Simulation summary

Crystal  Symmetry  System  Theory  Result
intermetallic NbWMo2  Cmm2  uniaxially strained by +1.5% along [100]  GGA-PBE  longest distance from Nb to its first shell of neighbours 3.240 Å; mean transverse strain -0.379 %
Nb4Ta2CN2  C2  uniaxially strained by -0.5% along [001]  r2SCAN meta-GGA  longest distance from Nb to its first shell of neighbours 2.177 Å; mean transverse strain 0.140 %
niobium manganese silicide (Nb2MnSi6)  C222  -  GGA-PBE  longest distance from Nb to its first shell of neighbours 2.720 Å
Nb3Ta3AsP5  Cm  uniaxially strained by -2.4% along [001]  GGA-PBEsol  longest distance from Nb to its first shell of neighbours 2.577 Å; mean transverse strain 0.834 %